DFT results

Tc4Si7 (space group P-4c2) / HSE06 hybrid DFT / theoretical smallest valence-to-conduction band separation at the same k-point 1.80 eV / bandgap calculated with spin–orbit coupling (SOC) 1.74 eV
FrTlCl$_3$ (space group R$\bar{3}$) / HSE06 hybrid DFT / theoretical smallest valence-to-conduction band separation at the same k-point 2.24 eV / bandgap calculated with spin–orbit coupling (SOC) 1.57 eV / theoretical smallest direct gap including spin–orbit coupling (SOC) 2.23 eV
C$_{10}$H$_{16}$N$_6$NiO$_6$ (space group P2$_1$/c) / HSE06 hybrid DFT / theoretical smallest valence-to-conduction band separation at the same k-point 3.07 eV
TlS$_3$Cl (space group P$\bar{1}$) / HSE06 hybrid DFT / theoretical smallest valence-to-conduction band separation at the same k-point 3.03 eV / bandgap calculated with spin–orbit coupling (SOC) 2.86 eV / theoretical smallest direct gap including spin–orbit coupling (SOC) 2.98 eV
BaNiUSe$_3$ (space group Cmcm) / r²SCAN+rVV10 / theoretical smallest valence-to-conduction band separation at the same k-point 0.37 eV / bandgap calculated with spin–orbit coupling (SOC) 0.22 eV
C$_{15}$H$_{10}$Cl$_2$N$_4$O$_2$ (space group P$\bar{1}$) / HSE06 hybrid DFT / theoretical smallest valence-to-conduction band separation at the same k-point 3.59 eV / bandgap calculated with spin–orbit coupling (SOC) 3.59 eV
Ag$_2$Al$_2$Te$_3$Se (space group C2) / GW (G0W0 from r²SCAN) / theoretical smallest valence-to-conduction band separation at the same k-point 2.29 eV / Z$_{VBM}$ 0.78 / quasi-particle pole strength at the conduction band bottom 0.80 / bandgap calculated with spin–orbit coupling (SOC) 2.17 eV / theoretical smallest direct gap including spin–orbit coupling (SOC) 2.17 eV
RbUBr$_5$ (space group C2/c) / HSE06 hybrid DFT / theoretical smallest valence-to-conduction band separation at the same k-point 3.25 eV
ZnMnSnO4 (space group P4122) / HSE06 hybrid DFT / theoretical smallest valence-to-conduction band separation at the same k-point 2.63 eV / bandgap calculated with spin–orbit coupling (SOC) 2.63 eV
HgRu(SO$_4$)$_2$ (space group P$\bar{1}$) / HSE06 hybrid DFT / theoretical smallest valence-to-conduction band separation at the same k-point 1.49 eV
NaAsP2O8 (space group C2/m) / r2SCAN meta-GGA / theoretical smallest valence-to-conduction band separation at the same k-point 3.34 eV
Ba$_3$Lu$_2$Zn$_5$O$_{11}$ (space group F$\bar{4}$3m) / r2SCAN meta-GGA / theoretical smallest valence-to-conduction band separation at the same k-point 2.72 eV
KNaPb$_2$Br$_6$ (space group R3) / HSE06 hybrid DFT / theoretical smallest valence-to-conduction band separation at the same k-point 3.54 eV / bandgap calculated with spin–orbit coupling (SOC) 2.43 eV / theoretical smallest direct gap including spin–orbit coupling (SOC) 2.45 eV
DyTmO2(CN2) (space group P3m1) / r2SCAN meta-GGA (remark: 4f levels left out) / theoretical smallest valence-to-conduction band separation at the same k-point 4.39 eV
K3AgZr2Se6 (space group C2/m) / HSE06 hybrid DFT / theoretical smallest valence-to-conduction band separation at the same k-point 2.03 eV / bandgap calculated with spin–orbit coupling (SOC) 1.96 eV
BaGa2ZrCl8 (space group P2/m) / HSE06 hybrid DFT / theoretical smallest valence-to-conduction band separation at the same k-point 3.00 eV / bandgap calculated with spin–orbit coupling (SOC) 2.90 eV
Cs$_3$Ho$_2$TmTe$_6$ (space group C2/m) / HSE06 hybrid DFT (remark: 4f levels left out) / theoretical smallest valence-to-conduction band separation at the same k-point 2.57 eV / bandgap calculated with spin–orbit coupling (SOC) 1.59 eV / theoretical smallest direct gap including spin–orbit coupling (SOC) 2.38 eV
RbTlAg$_2$Cl$_6$ (space group R3) / r²SCAN+rVV10 / theoretical smallest valence-to-conduction band separation at the same k-point 0.91 eV / bandgap calculated with spin–orbit coupling (SOC) 0.88 eV
NaRaScSi$_2$O$_7$ (space group P2$_1$/m) / HSE06 hybrid DFT / theoretical smallest valence-to-conduction band separation at the same k-point 6.25 eV / bandgap calculated with spin–orbit coupling (SOC) 6.20 eV / theoretical smallest direct gap including spin–orbit coupling (SOC) 6.25 eV
RbFe(SeO3)(SeO4) (space group R-3m) / HSE06 hybrid DFT / theoretical smallest valence-to-conduction band separation at the same k-point 3.69 eV
BiGaV2O8 (space group P-3m1) / HSE06 hybrid DFT / theoretical smallest valence-to-conduction band separation at the same k-point 4.14 eV / bandgap calculated with spin–orbit coupling (SOC) 3.32 eV / theoretical smallest direct gap including spin–orbit coupling (SOC) 3.48 eV
Rb$_3$DyTm$_2$Te$_6$ (space group C2/m) / HSE06 hybrid DFT (remark: 4f levels left out) / theoretical smallest valence-to-conduction band separation at the same k-point 2.68 eV
Nd$_3$Cu$_3$Sb$_4$ (space group I$\bar{4}$3d) / HSE06 hybrid DFT (remark: 4f levels left out) / theoretical smallest valence-to-conduction band separation at the same k-point 0.55 eV / bandgap calculated with spin–orbit coupling (SOC) 0.37 eV / theoretical smallest direct gap including spin–orbit coupling (SOC) 0.48 eV
RbPrSeS (space group R3m) / HSE06 hybrid DFT (remark: 4f levels left out) / theoretical smallest valence-to-conduction band separation at the same k-point 3.33 eV